First-principles data

| Formula | Case | Functional | Remark | Result |
|---|---|---|---|---|
| surface reaction SiN(ads) → N(ads) + Si(ads) on Ru(0001) | - | harmonic transition-state theory on optB88-vdW//rev-vdW-DF2 | the same calculation in rev-vdW-DF2 missed its lab check on barriers | lg(k_fwd/s⁻¹) at 200 °C 8.9; lg(k_fwd/s⁻¹) at 300 °C 9.6; lg(k_fwd/s⁻¹) at 400 °C 10.0; log10 kb (s⁻¹ per site, unit coverages) at 300 °C 5.4 |
| reaction Zr(CH3)(Cp)* → Zr(CH3)* + (Cp)* on Si-terminated ZrSi2(021) (axes c < a < b) | - | harmonic transition-state theory on r2SCAN+rVV10//rev-vdW-DF2 | the same calculation in rev-vdW-DF2 missed its lab check on barriers | lg(k_fwd/s⁻¹) at 200 °C -9.2; lg(k_fwd/s⁻¹) at 300 °C -5.1; lg(k_fwd/s⁻¹) at 400 °C -2.1; log10 kb (s⁻¹ per site, unit coverages) at 300 °C 3.9 |
| reaction BC* → B* + C* on Al-terminated γ-TiAl(110) | - | harmonic transition-state theory on optB88-vdW//rev-vdW-DF2 | the same calculation in rev-vdW-DF2 missed its lab check on barriers | lg(k_fwd/s⁻¹) at 200 °C 0.4; lg(k_fwd/s⁻¹) at 300 °C 2.7; lg(k_fwd/s⁻¹) at 400 °C 4.2; log10 kb (s⁻¹ per site, unit coverages) at 300 °C 7.2 |
| reaction Ru(Me-amd)(CO)* → Ru(CO)* + Me-amd* on Al-terminated RuAl(100) | Me-amd: N,N'-dimethylacetamidinate | harmonic transition-state theory on RPBE//rev-vdW-DF2 | - | lg(k_fwd/s⁻¹) at 200 °C 7.3; lg(k_fwd/s⁻¹) at 300 °C 8.4; lg(k_fwd/s⁻¹) at 400 °C 9.2 |
| CHNH* → HCN* + H* on the Mo/N-terminated β-Mo2N(001) surface | - | harmonic transition-state theory on optB88-vdW//rev-vdW-DF2 | the same calculation in rev-vdW-DF2 missed its lab check on barriers | lg(k_fwd/s⁻¹) at 200 °C 3.0; lg(k_fwd/s⁻¹) at 300 °C 4.8; lg(k_fwd/s⁻¹) at 400 °C 6.1; log10 kb (s⁻¹ per site, unit coverages) at 300 °C 3.4 |
| surface reaction RhH(CO)2_ads → Rh(CO)2_ads + H_ads on RhAl(110), Al/Rh termination | - | harmonic transition-state theory on RPBE//rev-vdW-DF2 | - | lg(k_fwd/s⁻¹) at 200 °C 11.7; lg(k_fwd/s⁻¹) at 300 °C 12.0; lg(k_fwd/s⁻¹) at 400 °C 12.2; log10 kb (s⁻¹ per site, unit coverages) at 300 °C 9.7 |
| the reaction Mo((CH3)3CN)2Cl2* + SiH3* → Mo((CH3)3CN)2Cl* + SiH3Cl* on Mo(110) | - | harmonic transition-state theory on optB88-vdW//rev-vdW-DF2 | the same calculation in rev-vdW-DF2 missed its lab check on barriers; only an estimate, as no saddle converged | common logarithm of the rate constant of the forward reaction in s⁻¹ per site, at 200 °C and unit coverages 2.6; common logarithm of the rate constant of the forward reaction in s⁻¹ per site, at 300 °C and unit coverages 4.3; common logarithm of the rate constant of the forward reaction in s⁻¹ per site, at 400 °C and unit coverages 5.4; log10 kb (s⁻¹ per site, unit coverages) at 300 °C 11.8 |
| reaction TiI4* + SiH3* → TiI3* + SiH3I* on Si-terminated C49-TiSi2(021) (axes a < c < b) | - | harmonic transition-state theory on r2SCAN+rVV10//rev-vdW-DF2 | the same calculation in rev-vdW-DF2 missed its lab check on barriers; the surface itself rearranges; further bonds break past the saddle | common logarithm of the rate constant of the forward reaction in s⁻¹ per site, at 200 °C and unit coverages -3.7; common logarithm of the rate constant of the forward reaction in s⁻¹ per site, at 300 °C and unit coverages -0.9; common logarithm of the rate constant of the forward reaction in s⁻¹ per site, at 400 °C and unit coverages 1.0; log10 kb (s⁻¹ per site, unit coverages) at 300 °C 8.2 |